Calculated properties

Q: What does DFT-r2SCAN give for intermetallic Ti2Ta2Zn (Fmmm, orthorhombic)?
A: The average Ti Bader charge is 0.86 e, the average Ta Bader charge is -0.41 e and the average Zn Bader charge is -0.90 e.

Task: estimate the DFT-r2SCAN result for HfZrGe (hafnium zirconium germanide) (I4/mmm, tetragonal).
Answer: average Hf Bader charge 0.57 e, average Zr Bader charge 1.35 e and average Ge Bader charge -1.91 e

Q: What does r2SCAN+rVV10 give for C9H16N2O6 (Cc, monoclinic)?
A: The average C Bader charge is 0.57 e, the average H Bader charge is 0.25 e, the average O Bader charge is -1.26 e and the average N Bader charge is -0.78 e.

Q: What does r2SCAN+U give for Mg3Cr2O8 (magnesium chromium oxide) (C2221, orthorhombic)?
A: The average Mg Bader charge is 1.76 e, the average Cr Bader charge is 2.14 e and the average O Bader charge is -1.20 e.